Calculated properties

When HCO* on Ru(0001) at an EtCp precoverage of 1.3 nm⁻² (1.59 nm² cell) is calculated with rev-vdW-DF2 (remark: an adsorbed state may be short-lived), the Bader charge on the adsorbate (net) is -0.50 e, the Δφ on adsorption is -0.07 eV and the wavenumber of the stiffest harmonic adsorbate mode is 2830 cm^-1.